DFT results

- Ca2Pd6Ga(001) slab (space group No. 12), film thickness 5.9 Å: HSE06 E_vac − E_F 4.82 eV
- Sc4InC2S(11-20) slab (space group No. 187), film thickness 5.0 Å: vdW-DF3-opt1 E_vac − E_F 3.57 eV
- PtAg(10-10) slab (space group No. 164), film thickness 9.6 Å: PBEsol (remark: doubtful: the cells may differ in a second way, such as a distortion that only some of them made, so their differences needn't come from the stated change) E_vac − E_F 5.10 eV
- Rh2Pt5(100) slab (space group No. 12), film thickness 8.6 Å: r2SCAN E_vac − E_F 5.00 eV
- RhPt2Ni2Al5(110) slab (space group No. 123), film thickness 4.2 Å: r2SCAN+rVV10 E_vac − E_F 4.95 eV
- YNi2CuGa4(10-10) slab (space group No. 166), film thickness 5.8 Å: HSE06 (remark: doubtful: the cells may differ in a second way, such as a distortion that only some of them made, so their differences needn't come from the stated change) E_vac − E_F 4.01 eV
- MoRu2Al(110) slab (space group No. 123), film thickness 8.4 Å: HSE06 E_vac − E_F 4.83 eV
- Ni6SiS2(100) slab (space group No. 107), film thickness 6.9 Å: HSE06 E_vac − E_F 4.88 eV
- Sc2Rh3Ga(10-10) slab (space group No. 164), film thickness 3.8 Å: HSE06 E_vac − E_F 3.94 eV
- Hf4Ru3Ir, (100) film, about 11 Å thick ({110} on the underlying cubic axes), with Pt for the outermost Ru: PBEsol E_vac − E_F 4.05 eV
- SrCuGe(11-20) slab (space group No. 194), film thickness 6.2 Å: HSE06 E_vac − E_F 3.11 eV
- Fe2TlS2(100) slab (space group No. 139), film thickness 7.3 Å: BEEF-vdW E_vac − E_F 4.50 eV
- In2Sn(110) slab (space group No. 12), film thickness 8.4 Å: r2SCAN E_vac − E_F 4.12 eV
- Pt5Ag6, (100) surface slab, parent-cubic {211} orientation, thickness of about 9 Å, with replacement of the outermost platinum by gold: HSE03 (remark: doubtful) E_vac − E_F 4.75 eV
- AgCu2(0001) slab (space group No. 151), film thickness 13.0 Å: HSEsol (remark: doubtful) E_vac − E_F 4.63 eV
- Zr5NbC6(010) slab (space group No. 12), film thickness 14.7 Å: r2SCAN+SOC E_vac − E_F 3.01 eV
- Au8Ag(110) slab (space group No. 139), film thickness 12.2 Å: r2SCAN E_vac − E_F 5.04 eV
- Fe4Pt3Pd2(100) slab (space group No. 12), film thickness 8.0 Å: r2SCAN+rVV10 E_vac − E_F 4.58 eV
- TiNbVIr, (110) surface slab, t ≈ 13 Å, outermost Ir atoms replaced with Pt: SG4 E_vac − E_F 4.37 eV
- Np2Ni2In (space group P4/mbm), (100) surface, 7.0 Å film: PBEsol (remark: not the ground state) E_vac − E_F 3.21 eV
- MgPtIn (space group I4mm), (100) surface, 15.6 Å film: BEEF-vdW E_vac − E_F 4.11 eV
- Ni2Cu3Al3 (space group P-62m), (10-10) surface, 11.2 Å film: HSEsol E_vac − E_F 4.61 eV
- YSi2, (10-11) film, about 8 Å thick, with Sn for the outermost Si: HISS E_vac − E_F 4.12 eV
- Pt3Ag7(110) slab (space group No. 25), film thickness 9.2 Å: r2SCAN E_vac − E_F 4.80 eV
- FeNb2S6, Se substituting for S (site 1 of 3) in a sheet, substitution level 1/18: MS-B86bl (remark: doubtful) E_vac − E_F 5.46 eV
- V2NAs (space group P63/mmc), (11-20) surface, 6.1 Å film: r2SCAN E_vac − E_F 4.54 eV
- AgCu4(101) slab (space group No. 123), film thickness 10.6 Å: r2SCAN E_vac − E_F 4.39 eV
- In3Ga2Te5(100) slab (space group No. 12), film thickness 10.9 Å: r2SCAN E_vac − E_F 4.46 eV
- Ti3MoC3(001) slab (space group No. 63), film thickness 6.4 Å: LDA E_vac − E_F 4.46 eV
- TiRuRhZn(110) slab (space group No. 216), film thickness 10.6 Å: mTASK E_vac − E_F 3.96 eV
- LaPdAuGe2, (100) surface slab, thickness ≈ 9 Å, indices referred to the ordered cell: LDA E_vac − E_F 4.32 eV
- Ta3C2 (space group R-3c), (10-11) surface, 6.7 Å film: MS-B86bl E_vac − E_F 3.48 eV